Simulation summary

compound, symmetry, case, theory, calculated bandgap energy [eV]
HfZr₂TiO₈, #21, -, HSE06, 4.54
CaInVF₆, #149, -, HSE06, 3.41
Ti₄CoNi₃Ge₄, #121, -, PBEsol, 0.00
Zr₂TiMg₃, #123, -, HSE12s, 0.00
Rb₂TiClBr₅, #107, -, optB88-vdW, 1.36
BaY₂Se₃, #164, "P3m1 ordering, 17% unlike pairs", LDA, 0.00
Mo₃Pd, #223, in the unit cell of Nb₃Pd, HSE06, 0.00
V₆NiSn, #200, -, WC, 0.00